revTPSS run on CaIrSn (space group P31m), neutral vacant iridium site (Va_{Ir}) (next to 6 Ca and 3 Sn), 27-atom cell finished: electronic density of states near the Fermi level (within about 0.4 eV) = 0.494 states/eV per atom
PET-MAD-S 1.6+D3(BJ) (machine-learned potential) run on HfZr₂Pt₂Se₁₀ (space group C2/m) finished: formation enthalpy = -1.10 eV per atom
PET-MAD-S 1.6 (machine-learned potential) run on BiSbSi₃S₉ (space group P6₃) finished: isotropic shear modulus μ (Hill approximation) = 12.35 GPa, E_VRH = 30.69 GPa, frequency of the highest optical mode at Γ in the computed cell = 564.2 cm⁻¹, Poisson's ratio from the Hill-averaged bulk and shear moduli = 0.243, longitudinal sound velocity vl (polycrystalline) = 3.422 km/s, transverse elastic wave velocity in the polycrystal = 1.994 km/s
DFT-HSE06 run on Pt5B2 (space group C2/c) finished: computed electronic band gap = 0.00 eV